Calculated properties

According to r2SCAN ΔSCF on HSE06 geometries, a Si atom (bonded to 1 O at 1.66 Å and 3 Si at 2.38 to 2.47 Å; 2.0 Å from the defect's centre; 0.4 Å into the Si0.75Ge0.25 from the Si0.75Ge0.25/SiO2 interface at the channel's upper face) at an O vacancy with added F (charge -1; 0.6 Å into the amorphous SiO2 from the Si0.75Ge0.25/SiO2 interface at the channel's upper face) in a stack of HfO2/SiO2/strained-Si0.75Ge0.25(001) stack (Si in-plane lattice parameter) (remark: atoms' shifts narrowly missed their lab check; one small model of the interface; the alloy is an ordered stand-in; the frozen core made Si's shifts 12% too large in test molecules) has a core-level Si 2p binding-energy shift (relative to the mean line inside the Si0.75Ge0.25 without the defect) of 0.59 eV.
At the HSE06-D3(BJ)//r2SCAN+rVV10 with a CCSD(T) cluster correction level, the etch step (*O)2SiF2 + Cl(g) → (*O)SiClF2 + *O• (Cl• breaking the Si-O back bond, from the Si side; once the site has reacted with 1 HF) on α-cristobalite SiO2(101) at a surface fluorine density of 4.9 nm⁻² (A = 1.63 nm² per surface cell) (remark: not checked against measurements; without the halogen atom's spin-orbit coupling) shows an adsorption energy before reaction (negative if bound) of -0.12 eV and a reaction energy (from the separated reactants to the product) of 1.24 eV.
According to transition-state theory with Eckart tunneling on ωB97M-V//ωB97X-D3(BJ), the homogeneous gas reaction in which RuOF4 and AlH(CH3)2 swap ligands to yield RuH(O)F3 and Al(CH3)2F (remark: not checked against measurements; a far lower saddle may exist; overstated, as the saddle lies below the reactants) has a log10 of the reaction probability per collision (100 °C, high-pressure limit) of -1.0, a log10 of the reaction probability per collision (200 °C, high-pressure limit) of -1.8, a log10 of the reaction probability per collision (300 °C, high-pressure limit) of -2.4 and a log10 of the reaction probability per collision (400 °C, high-pressure limit) of -2.8.
According to r2SCAN, a Ga atom (bonded to 4 O; 3.99 Å from the defect) at an O vacancy with one H 2.8 Å away (charge -1; as H on metal; the missing O was bonded to 2 Ga and 2 Zn; the metals nearest to the vacant site are Ga at 1.5 Å, Ga at 1.6 Å, Zn at 2.5 Å, Zn at 2.8 Å and Ga at 3.6 Å) in low-density non-crystalline InGaZnO4 (mass density 5.24 g/cm³) (remark: such values missed their lab check; a learned potential made the glass; metals trap two of the electrons, and in HSE06 such forms are almost never as stable as charge +1) has a quadrupole coupling C_Q of ⁷¹Ga of 20.3 MHz and a field-gradient asymmetry η of 0.75.
According to r2SCAN+rVV10, the band of the antisymmetric Hf-O stretch of O bonded to three Hf (mixed with the skeletal bend at Hf bonded to seven O; one mode per cell) at the reacting site before the step HfCl3* → HfCl2* + Cl* (earlier: HfCl4 dissociates at its bond to Cl) on adsorbate-free (-111) face of monoclinic-phase HfO2 (A_cell = 1.3 nm²) has a mean length of the stretching bonds of 1.950 Å, a Cartesian force constant between the bond's two atoms (along the bond) of 16.4 eV/Å² and a share of the named motion in the band of 48 %.
According to RPBE//r2SCAN+rVV10, the reaction O-Sn(tBu)(NMe2)2* + H2O → O-Sn(tBu)(NMe2)(OH)* + HNMe2 (co-reactant's ligand exchange; following O-H* + Sn(tBu)(NMe2)3 → O-Sn(tBu)(NMe2)2* + HNMe2; the grafted Sn is bonded to one O and one OH of the surface) on hydroxyl-terminated β-Ga2O3(010), 5.8 terminal OH and 5.8 bridging OH per nm² (lateral cell area of 1.37 nm²) (remark: not checked against measurements) has an adsorption energy before reaction (negative if bound) of -0.03 eV, a reaction energy (from the separated reactants to the separated products) of -0.72 eV, a reaction energy (from the separated reactants to the separated products, at the best site found) of -1.34 eV, a reaction energy (from the separated reactants to the adsorbed products, before desorption) of -0.25 eV and a desorption energy of the gaseous product of -0.47 eV.
According to optB88-vdW//rev-vdW-DF2, the elementary step Ni(CH2CHCH2)2* → Ni(CH2CHCH2)(CH2CCH2)* + H* on δ-phase Ni2Si(100) in the b < a < c axis setting (Ni termination) with I pre-adsorbed at 4.8 per nm² (lateral cell area: 1.05 nm²) (remark: the same calculation in rev-vdW-DF2 missed its lab check on clean surfaces' barriers; the barrier may be too high, as the path starts above the reactants' lowest state; the layer rearranges into a higher form than its reference, and a lower one may exist; it binds differently on the clean surface) has an energy of the transition state less that on the clean surface, both relative to the gas of 2.44 eV.
At the LAK on r2SCAN geometries level, a Ga atom (bonded to 4 O; to 5 O without the defect; 2.49 Å from the defect) at an O vacancy (charge 0; the missing O was bonded to 2 In, 1 Ga and 1 Zn; nearest metals Zn at 1.7 Å, In at 2.1 Å, In at 2.1 Å, Ga at 2.5 Å and In at 3.3 Å) in amorphous multicomponent oxide with In, Ga and Zn cations in a mole ratio of 1:2:1 (remark: such values missed their lab check; a learned potential made the glass) shows a quadrupole coupling C_Q of ⁷¹Ga of 11.9 MHz.